{"formula": "O vacancy with added S near the amorphous Al2O3/amorphous InGaZnO4 interface", "case": "0.2 Å into the amorphous InGaZnO4 from interface 1", "xc": "HISS", "remark": "one site in one model; a lower structure may be missing; includes a wider rearrangement of the stack; not checked against measurements", "passivation reaction energy (negative if exothermic) exchanging atoms with orthorhombic S8 (Fermi level at mid-gap of amorphous InGaZnO4) [eV]": -1.27, "passivation energy, H2S in and H2 out, exothermic < 0, Fermi level at amorphous InGaZnO4 mid-gap [eV]": -0.78}
{"formula": "Si dangling bond (backed by two Ge and one O) with added S near the interface of HfO2/SiO2 on Si0.75Ge0.25(001) strained to Si", "case": "0.4 Å into the Si0.75Ge0.25 from interface 4, the lower (001) face of Si0.75Ge0.25 against SiO2", "xc": "r2SCAN", "remark": "one site in one model; the site was built around H, so may be tight; a lower structure may be missing; not checked against measurements", "passivation reaction energy (negative if exothermic) exchanging atoms with orthorhombic S8 (Fermi level at mid-gap of Si0.75Ge0.25) [eV]": -1.79, "passivation reaction energy (negative if exothermic) from H2S, releasing H2 (Fermi level at mid-gap of Si0.75Ge0.25) [eV]": -1.51}